Simulation summary

1. TaRuAl intermetallic [Imma]: optPBE-vdW calculated band gap 0.00 eV
2. Sc2NiAl intermetallic [P4/mmm]: MS0 energy of formation -0.47 eV/atom
3. As2Ga7P5 [R3m]: PET-OMat-S (machine-learned potential) volume 21.7 Å³/atom
4. barium calcium hafnium oxide Ba2Ca4HfO8 [I4/mmm]: revPBE0+SOC volume 17.2 Å³/atom
5. rhombohedral Sb2Te3 [R-3m], +2.4% shear strain between [1-100] and [11-20]: r2SCAN+D3(BJ) mean distance to the nearest neighbour 3.019 Å, shortest distance from Sb to its first shell of neighbours 2.984 Å, longest distance from Sb to its first shell of neighbours 3.168 Å
6. TiMoTe4 [Pmmn]: r²SCAN (remark: doubtful: it includes the strain energy of another functional's geometry) energy of formation -0.45 eV/atom
7. ZrVCu intermetallic [Imma]: SCAN (remark: doubtful: it includes the strain energy of another functional's geometry) energy of formation -0.03 eV/atom
8. TaNb2Co6Ga3 [Immm]: r²SCAN density of states within about 0.4 eV of the Fermi level 0.244 states/eV per atom, spin polarisation near the Fermi level 79.76 %, highest zone-centre vibration of the computed cell 258.9 cm⁻¹, largest spin moment on one atom 1.170 μB, energy of mixing from TaCo2Ga and NbCo2Ga in the Fm-3m structure -0.208 meV/atom